* a free-standing (011) film of 8 cation layers cut from polar orthorhombic (Pca21) ZrO2, polar axis c, with 5 H2O taken up on each face per 38 Å² cell: r²SCAN+rVV10 (remark: not checked against measurements; some molecules are loosely bound and turn easily; sensitive to the arrangement of H; the k-mesh can miss a band edge) electron affinity (EA) based on the bulk conduction band edge, on the face with positive polarisation charge 0.85 eV, χ (bulk CBM, P⁻ surface) 2.92 eV
* isolated slab with 8 metal-atom layers built from bulk ferroelectric Pca21 HfO2 in the (110) orientation, polarization axis c, +3% applied biaxial strain, adsorbate-free: r²SCAN+rVV10 (remark: not checked against measurements; the k-mesh can miss a band edge) depth of the bulk conduction band minimum below the mean vacuum level of the two faces 1.36 eV
* a free-standing (011) film of 7 cation layers cut from antipolar orthorhombic (Pbca) Hf0.5Zr0.5O2, indexed on a 10.0 × 5.2 × 5.1 Å cell, Hf and Zr in alternate planes, bare: one-shot HSE06 on r²SCAN+rVV10 orbitals and geometries (remark: not checked against measurements; the k-mesh can miss a band edge) electron affinity (E_vac − bulk EC), higher-E_vac face 2.03 eV, electron affinity measured from the bulk EC to the lower of the two surface vacuum levels 1.99 eV
* unsupported (100) slab of rutile TiO2 (space group P42/mnm) containing 6 cation layers, 2 by 2 cell, top and bottom faces each with 2 × (peroxidic O added) per 54 Å² cell: one-shot HSE06 on r²SCAN+rVV10 orbitals and geometries (remark: not checked against measurements; one-shot gaps come out too wide in this compound; the k-mesh can miss a band edge) electron affinity referenced to the mean vacuum level of the two surfaces 4.46 eV, calculated VBM–CBM gap (counting any surface states) 4.05 eV
* free-standing (0001) film of 12 cation layers cut from layered hexagonal (P63/mmc) AlN, bare slab, Miller indices for a 3.3 × 3.3 × 4.1 Å cell: one-shot HSE06 on r²SCAN+rVV10 orbitals and geometries (remark: not checked against measurements; the k-mesh can miss a band edge) depth of the bulk conduction band minimum below the mean vacuum level of the two faces 0.85 eV